compound & symmetry & theory & remark & magnetic moment [μB per atom] \\
\hline
triclinic KCdGeAs2 & P-1, triclinic & DFT-r2SCAN & - & 0.00 \\
YP$_{5}$O$_{14}$ & Pnma, no. 62 & DFT-r2SCAN & - & 0.00 \\
Ca2Mg(BO3)2 & C2/m & DFT-r2SCAN & - & 0.00 \\
telluronevskite (Bi3TeSe2) & P-3m1 & r2SCAN+rVV10 & - & 0.00 \\
Ruddlesden-Popper Fe$_{3}$Sr$_{4}$O$_{10}$ & - & DFT-r2SCAN & the magnetic order is undecided & 0.69 \\
Ti$_{3}$AlNaO$_{8}$ & Cm, no. 8 & DFT-HSE06 & - & 0.00 \\
Cu2GeTeS2 & Cc & DFT-r2SCAN & - & 0.00 \\
ZnAlSbTe & Pmm2 & DFT-r2SCAN & - & 0.00 \\